r2SCAN with HSE06 band edges run on BeCdGe₂P₄ [I4̄], vacant beryllium site (Va_{Be}) (remark: further charges may be stable) finished: zero phonon line (hole capture at charge -1) = 0.95 eV, relaxation energy (hole capture at charge -1) = 0.26 eV, emission peak if radiative (hole capture at charge -1) = 0.69 eV, emission width at 300 K (hole capture at charge -1) = 0.28 eV